Calculated properties

Crystal; System; Method; Remark; Transition-state energy referenced to the reactants at infinite separation [eV]; Activation energy Ea referenced to the adsorbed state [eV]; ΔETS, inhibited minus uninhibited surface, each at its best site [eV]
bare tungsten(110); "reaction Mo(PhEt)2 → C16H19Mo* + H* (by C-H scission; Mo(PhEt)2 = bis(ethylbenzene)molybdenum) at a full inhibitor layer of acetic acid (bound by AcOH → C2H3O2* + ½ H2; 7.4 per nm²), less one molecule per cell,, surface cell area 1.48 nm²"; r2SCAN+rVV10; "not checked against measurements; an unconfirmed saddle"; 1.38; 2.01; 5.28